Calculated properties

formula	symmetry	functional	remark	E_form [eV atom⁻¹]
CdZnO2	P-4m2	RPA@r2SCAN	-	-1.42
Mg4 O5 Zn1	R-3m	SCAN	doubtful: it includes the strain energy of another functional's geometry	-2.77
Ti3RuCN3	R3m	optPBE-vdW	doubtful: it includes the strain energy of another functional's geometry	-1.17
P1 Rb1 Sn1	R3m	RPA@r2SCAN	-	-0.41